Calculated properties

crystal & space group & case & method & a [Å] & lattice parameter c [Å] & D$_{calc}$ [g/cm³] & average nearest-neighbor distance ⟨d$_{NN}$⟩ [Å] & minimum first-shell coordination distance d$_{min}$ of As [Å] & longest As bond length in the first coordination shell [Å] \\
\hline
Co$_4$Ni$_4$AsP$_3$ & I4mm & at 2.5 GPa & DFT (r2SCAN) & 4.897 & 11.14 & 7.936 & 2.167 & 2.205 & 2.528 \\